Computed values

double perovskite NaLa2RuO6, Mg replacing Na (Mg_Na), 1 in 4 by HSE06 (remark: not the ground state) -> substitution energy -2.14 eV
W3MoSe3Te5 (space group P3m1), Sc substituting for W (next to 6 Se), 1 in 9 by rVV10 -> substitution energy -1.86 eV
ordered Mg0.125Cd0.875S (space group P3m1, no. 156), Hg replacing Cd (Hg_Cd) (site 2 of 3), 1 in 14 by r2SCAN -> substitution energy 1.24 eV
TiMo3N4 (space group P63/mmc, no. 194), S replacing N (S_N) (next to 6 Mo), 1 in 16 by MS-PBEl (remark: doubtful: it includes the strain energy of another functional's geometry) -> substitution energy 1.72 eV